DFT results

Formula	System	Method	Remark	Ea relative to separately adsorbed reactants [eV]
reaction PhEt* + O* → cyclo[C(CHCH3)CHCHCHCHCH]* + OH* on Mo(321)	PhEt: ethylbenzene	rev-vdW-DF2	this method missed its lab check	1.14
reaction Rh(EtCp)(chd)* + O* → Rh(cyclo[CH2CHCHCHCHCH])(EtCp)* + OH* on Rh(211)	chd: 1,3-cyclohexadiene	optB88-vdW//rev-vdW-DF2	the same calculation in rev-vdW-DF2 missed its lab check; the barrier may be too low, as DFT didn't follow the whole path; a much lower path may exist	1.64
cyclo[CCH₂CH₂CCHCH₂CH₂CH]_ad + O_ad → cyclo[CCCH₂CH₂CCHCH₂CH₂]_ad + OH_ad on the (211) surface of Ir	-	rev-vdW-DF2	this method missed its lab check; a much lower path may exist	1.78
the reaction NH3* + F* → NH2* + HF* on W(110)	-	RPBE//rev-vdW-DF2	a lower minimum lies just before the saddle	1.12
the reaction CH3C(O)2CHC(CH)O* + O* → CH3C(O)2CHC(C)O* + OH* on Ru(10-11)	-	RPBE//rev-vdW-DF2	-	1.68
the reaction Ni(iPr-amd)2* + H* → Ni(iPr-amd)* + HiPr-amd* on Ni-terminated δ-Ni2Si(100) (axes b < a < c)	HiPr-amd: N,N'-diisopropylacetamidine, iPr-amd: N,N'-diisopropylacetamidinate	optB88-vdW//rev-vdW-DF2	the same calculation in rev-vdW-DF2 missed its lab check; only an estimate, as no saddle converged	1.45
*RuF₅ + *AlCl₃ → *AlCl₃F + *RuF₄ on Al-terminated RuAl(100)	-	RPBE//rev-vdW-DF2	-	0.68
TiBr₄(ads) + AlI₂(ads) → AlBrI₂(ads) + TiBr₃(ads) on Al-terminated γ-TiAl(110)	-	rev-vdW-DF2	this method missed its lab check; further bonds break past the saddle	0.28
reaction MoH* + H* → Mo* + H2* on Mo/N-terminated β-Mo2N(001)	-	r2SCAN+rVV10//rev-vdW-DF2	the same calculation in rev-vdW-DF2 missed its lab check; only an estimate, as no saddle converged	0.92
reaction TiBr4* + Si* → TiBr3* + SiBr* on Si-terminated TiSi(210) (axes b < c < a)	-	r2SCAN+rVV10//rev-vdW-DF2	the same calculation in rev-vdW-DF2 missed its lab check	0.52
IrCl(CO)₃* + AlI₂* → Ir(CO)₃* + AlClI₂* step on the (110) surface of IrAl with mixed Al/Ir termination	-	RPBE//rev-vdW-DF2	only an estimate, as no saddle converged	0.13
the reaction HI* + O* → OH* + I* on Si-terminated hexagonal MoSi2(10-11)	-	rev-vdW-DF2	this method missed its lab check	0.10
*TaF₅ + *AlH₂ → *TaF₄ + *AlH₂F on Al-terminated Al₃Ta(110)	-	optB88-vdW//rev-vdW-DF2	the same calculation in rev-vdW-DF2 missed its lab check	0.07
*Al(C₂H₅)₂ + *TiF₄ → *Al(C₂H₅)₂F + *TiF₃ on Al-terminated Al₃Ti(110)	-	r2SCAN+rVV10//rev-vdW-DF2	the same calculation in rev-vdW-DF2 missed its lab check; further bonds break past the saddle	0.67
reaction CHCHCHCHC* + O* → CCHCHCHC* + OH* on the Co(0001) surface	-	RPBE//rev-vdW-DF2	the program warned about an electronic state	1.02
the reaction RuF* + H* → Ru* + HF* on Ru/Si-terminated CsCl-type RuSi(110)	-	r2SCAN+rVV10//rev-vdW-DF2	the same calculation in rev-vdW-DF2 missed its lab check; the saddle is only one stage's, and another may be higher; DFT didn't follow the whole path; the top lies below the separated reactants or products	0.94
reaction CH₃NC* + O* → CH₂NC* + OH* on the Cu(111) surface	-	optB88-vdW//rev-vdW-DF2	the same calculation in rev-vdW-DF2 missed its lab check	0.60
Al(CH₃)₂* + RhF₆* → Al(CH₃)₂F* + RhF₅* step on the (110) surface of RhAl with mixed Al/Rh termination	-	rev-vdW-DF2	this method missed its lab check; only an estimate, as no saddle converged; the top lies below the separated reactants or products	-1.52
reaction H2* + F* → HF* + H* on Si-terminated C54-TiSi2(111)	-	rev-vdW-DF2	this method missed its lab check; DFT didn't follow the whole path	1.11